DFT results

According to GGA-PBEsol, Y randomly substituted for Si in yttrium monosilicide (YSi) (space group Cmcm) (concentration 12% on the silicon sublattice, 6.2 per 100 sites overall) has a typical distance from Si to the nearest Si of 2.48 Å, a typical distance from Si to the nearest Y of 2.89 Å and a typical distance from Y to the nearest Y of 3.25 Å.
At the DD-r2SCAN level, the gold-nitrogen pair (Au_Si–N_Si) in c-elemental silicon (M_tot = 1 μ_B at q = +1, M_tot = 2 μ_B at q = 0) (remark: the spin is unsure; the carrier changes its orbital on the way; from an extrapolated curve; such barriers missed their lab check, and real ones can be far lower) shows a classical capture barrier from the configuration-coordinate curves (hole capture at charge 0) of 0.01 eV.